Computed values

compound & symmetry & method & remark & atomic volume [Å³/atom] \\
\hline
Cu4Bi & I4/m, No. 87 & hybrid DFT (HSE06) & - & 15.3 \\
Sn4AsBr5 & C2/m, No. 12 & DFT (PBEsol) & - & 33.0 \\
Ga2CS & P-4m2, No. 115 & DFT (r2SCAN) & doubtful: two programs disagree under PBEsol & 15.8 \\
Lu2NbVO8 & I-4, No. 82 & DFT (r2SCAN) & - & 11.7 \\